Calculated properties

1. disodium tetrachloromercurate (Cmmm, no. 65): PET-OMAD-S+D3(BJ) (machine-learned potential) formation energy -1.4 eV per atom
2. ScPdSi (P6̄2m, no. 189): DFT (LDA) (remark: doubtful: it includes the strain energy of another functional's geometry) formation energy -1.0 eV per atom
3. Ba2RuH6 (Fm-3m): MS-B86bl formation energy -0.5 eV per atom
4. defect chalcopyrite CdAl₂Te₄: DFT (LDA) formation energy -0.4 eV per atom